Simulation summary

* Mo3Cu (P2/m, No. 10): DFT (r2SCAN) electronic DOS in a window of about ±0.2 eV centered on the Fermi energy 0.714 states/eV per atom, mean Fermi velocity ⟨v_F⟩ 4.131 10⁵ m/s
* ordered NbSe0.75S0.25 (P-6m2, No. 187): DFT (r2SCAN) (remark: doubtful: the average over energy may be far from the value at the Fermi level itself, and can even change the other way) electronic DOS in a window of about ±0.2 eV centered on the Fermi energy 0.496 states/eV per atom
* Ta2WNb2 (I4mm, No. 107): optB88-vdW electronic DOS in a window of about ±0.2 eV centered on the Fermi energy 1.163 states/eV per atom
* TiMoS3Se (Cm, No. 8): MN15-L electronic DOS in a window of about ±0.2 eV centered on the Fermi energy 0.530 states/eV per atom